r²SCAN run on tetragonal strontium titanium trioxide, Ti-site Hg, spin-polarized, total moment 1 μB at charge state +1 and 0 μB at charge state 0, not the lowest-energy structure but a metastable one at charge state +1 (remark: one charge is never the lowest (negative U); depends on the cell's size; may include a distortion of the host itself; such energies were too low in their lab check) finished: vertical photoluminescence energy for electron capture at charge +1 = 0.70 eV, vertical optical transition energy for hole ionization at q = +1 = 1.61 eV
PBEsol ΔSCF on r2SCAN+rVV10 geometries run on hydroxylated wurtzite ZnO(0001), with 5.6 bridging OH per nm², C atom (in C6H6N; bonded to H and 2 C; one of 5 alike) of the adsorbed product of the step OH* + aniline → NHPh* + H2O, coverage 0.92 per nm² (remark: not checked against measurements; the slab has an unscreened polarization field; the product may have lower forms) finished: core-level C 1s binding-energy shift (relative to C bonded to H and 2 C in gaseous aniline, C-C 1.39 to 1.40 Å) = -2.44 eV
GGA-PBEsol run on amorphous SiO2 surface with 4.1 OH groups per nm², band of the rock of CH3 bonded to N (the 2nd highest in wavenumber of 3 such; one mode per cell) at the reacting site before the step O-H* + (O)2Hf(C5H5)(NMe2)* → (O)3Hf(C5H5)* + HNMe2 (earlier: HfCp(NMe2)3 binds at O-H and loses NMe2 as HNMe2, then the grafted group loses NMe2 as HNMe2 to another O-H), 1.5 nm² per periodic cell (remark: such values missed their lab check in r2SCAN+rVV10; one small patch, and a learned potential made the glass) finished: harmonic normal-mode frequency = 1099 cm⁻¹
HSE06 ΔSCF on r2SCAN+rVV10 geometries run on fluorinated monoclinic HfO2(001), with 7.6 bridging F per nm², Cl atom (bonded to Al, and to Hf of the surface; one of 2 alike) of intact adsorbed AlCl3, coverage 0.95 per nm² (remark: not checked against measurements; one of several forms of this termination; the surface is metastable, as it has a lower form) finished: Cl 2p3/2 XPS chemical shift referenced to the Cl atom bonded to Al in the free AlCl3 molecule = -1.58 eV
r2SCAN+rVV10 run on β-Si3N4(0001) with OH and NH coverages of 6.0 and 6.0 nm⁻², band of the rock of CH3 bonded to Si (the highest in wavenumber of 3 such; 3 modes per cell) at the reacting site after the step O-H* + SiMe3(NMe2) → O-SiMe3* + HNMe2, 1.5 nm² per periodic cell (remark: such values missed their lab check in r2SCAN+rVV10; the product may have lower forms) finished: ω_harm (lowest mode of the band) = 854 cm⁻¹, highest harmonic frequency in the band = 871 cm⁻¹, harmonic wavenumber ν̃ probed by a surface-normal electric field = 870 cm⁻¹, ν̃_harm for in-plane polarised light = 859 cm⁻¹
r2SCAN+rVV10 run on a-TiO2, one triplet O2 molecule (remark: not checked against measurements; a learned potential made the glass; the search can miss sites where the gas takes an electron or reacts; in some cells what the saddle joins is unconfirmed, or the gas is partly an ion, which semilocal DFT favours, or some of the gas's spin passes to the glass, or the barrier is only a lower bound for its path, or a lower path may be missing, or the top is approximate, as no saddle converged) finished: median activation energy of permeability for 5 model cells (peak of the lowest-barrier path across the glass, gas-phase reference) = 3.16 eV, ZPE-corrected permeation barrier (highest point on the lowest-barrier path through the glass, relative to the free gas, median of 5 cells) = 3.21 eV, energy barrier for diffusion along the easiest path through the glass (highest point minus lowest-energy site, median of 5 supercells) = 2.47 eV, migration energy Em including zero-point energy (highest point of the easiest path across the glass, relative to the most stable site, 5-cell median) = 2.48 eV
r²SCAN run on amorphous multicomponent oxide with In, Ga and Zn cations in a mole ratio of 2:1:2, In atom (bonded to 6 O at 2.07 to 2.63 Å), defect-free, melt-quenched sample 6 (remark: such values missed their lab check, which had only other elements; a learned potential made the glass) finished: ¹¹⁵In quadrupolar coupling constant C_Q = -106 MHz, asymmetry parameter η of the electric field gradient tensor = 0.66
RPBE on r2SCAN geometries run on platinum dialuminide (Fm-3m), Pt-site Cu, chemical-potential range limited by precipitation of the pure elements or by vacancies forming spontaneously, without other compounds as competing phases (remark: not checked against measurements) finished: solution energy of Cu under Pt-rich conditions, relative to bulk Cu = 2.09 eV, solution energy of Cu under Al-rich conditions, relative to bulk Cu = -0.55 eV
DD-PBE0 run on hydrogen interstitial (H_i) in a-In-Sn-Zn-O with In:Sn:Zn = 4:1:1, model 3 (150 atoms/cell), Fermi level at EC, reservoir ½H2 (remark: a learned potential made the glass; not checked against measurements) finished: min. E_f over sites (charge state +1) = -1.47 eV, energy of formation at the most favourable site (charge -1, only the hydride included at -1) = 0.78 eV
DD-PBE0 on HSE06 geometries run on boron nitride (F-43m), B-site C complexed with H at an interstitial site, charge +1, spin 1/2, about C3v symmetry, nucleus: N with 4 B at 1.53 to 1.57 Å, 3.69 Å from the atom with the most spin, mean of 3 alike finished: isotropic hyperfine parameter A_iso of ¹⁴N = 3.32 MHz, dipolar hyperfine coupling T of ¹⁴N (A∥ = A_iso + 2T) = 0.48 MHz, quadrupolar coupling constant CQ for nitrogen-14 = 0.14 MHz, N↑ − N↓ in the atom's Voronoi cell = 0.007 electrons
harmonic transition-state theory on RPBE//rev-vdW-DF2 run on reaction Ru(hfac)2(CO)2* + O* → Ru(hfac)(CO)2* + CF3C(O)2CHC(CF3)O* on Ru(0001) precovered with 5.0 O per nm², 1.59 nm² cell, hfac: hexafluoroacetylacetonate (remark: only an estimate, as no saddle converged; may be too fast, as any rise to the separated fragments isn't counted) finished: base-10 logarithm of the per-site forward rate constant in s⁻¹ at 200 °C and unit coverages = -4.2, base-10 logarithm of the per-site forward rate constant in s⁻¹ at 300 °C and unit coverages = -1.1, base-10 logarithm of the per-site forward rate constant in s⁻¹ at 400 °C and unit coverages = 1.1
r²SCAN run on amorphous oxide of Ga and Zn in the atomic ratio 5:1, Ga atom (bonded to 4 O; 3.75 Å from the defect) at interstitial H (charge -1; as a hydroxyl; nearest metals Ga at 2.3 Å, Zn at 2.4 Å, Ga at 2.6 Å, Ga at 3.1 Å and Zn at 3.2 Å) (remark: such values missed their lab check; a learned potential made the glass; metals trap two of the electrons) finished: ⁷¹Ga quadrupolar coupling constant C_Q = -17.4 MHz, asymmetry parameter η of the electric field gradient tensor = 0.53
r²SCAN run on amorphous oxide of In and Zn in the atomic ratio 5:1, O atom (bonded to 4 In; 3.94 Å from the defect) at an O vacancy (charge 0; the missing O was bonded to 3 In; nearest metals In at 1.8 Å, In at 1.9 Å, In at 2.2 Å, Zn at 3.4 Å and Zn at 3.5 Å) (remark: not checked against measurements; a learned potential made the glass; it may ionize in a larger cell; includes a lasting rearrangement of the glass; with the core hole its sign may differ) finished: initial-state O 1s core-level binding energy shift relative to the O average in the defect-free film = 0.13 eV, defect-induced initial-state shift in the O 1s binding energy of the same atom = 0.05 eV
rev-vdW-DF2//r2SCAN+rVV10 run on GaF3(01-12) with one added GaF3 unit, reaction Ga* + 3 F* + 2 CH3OH(g) → GaF(OCH3)2(g) + 2 HF(g) at the added Ga atom (originally bonded to 6 F), 2.01 nm² slab cell (remark: r2SCAN+rVV10 missed its lab check on which materials etch) finished: overall reaction energy per removed atom = 2.57 eV
GGA-PBEsol run on bare TiN(100), band of the rock of CH3 bonded to Si (mixed with the antisymmetric Si-C stretch of CH3 bonded to Si; the 2nd highest in wavenumber of 3 such; one mode per cell) at the reacting site after the step SiMe3Cl → SiMe3* + Cl*, 1.2 nm² per periodic cell (remark: not checked against measurements; the product may have lower forms) finished: IR intensity per cell with the field normal to the surface = 0.0 km/mol
r2SCAN+rVV10//rev-vdW-DF2 run on F transfer to the surface (RuF5* → RuF4* + F*) on the Al-terminated RuAl(100) slab with a preadsorbed Ru layer of 22.3 atoms nm⁻², slab cell with a surface area of 1.07 nm² (remark: the same calculation in rev-vdW-DF2 missed its lab check on clean surfaces' barriers; the layer has a lower arrangement that the search missed; may include the slab's own magnetism; counts from the reactant's rearranged layer; the layer is metastable; further bonds break past the saddle) finished: transition-state energy referenced to the vapor-phase reactant = -5.52 eV, change in apparent activation energy relative to the clean surface, both measured from the gas phase = 2.97 eV